Computed values

Calculations on a Zn atom (neighbours O at 1.91, 1.98, 1.98 and 2.09 Å; nearest metal Zn at 2.98 Å; 2.79 Å from the defect) at interstitial H (charge +1; as a hydroxyl; nearest metals In at 2.4 Å, In at 2.7 Å, Zn at 2.8 Å, Ga at 2.8 Å and In at 2.9 Å) in am-InGaZnO$_{4}$ with r²SCAN (remark: not checked against measurements; a learned potential made the glass; without the cell's charged background, about 0.2 eV higher per unit of positive charge; with the core hole its sign may differ) yield an initial-state zinc 1s core-electron binding energy minus its mean value in the film without defects of 0.09 eV and a Zn 1s binding energy shift in the initial-state approximation, relative to the same atom without the defect of 0.51 eV.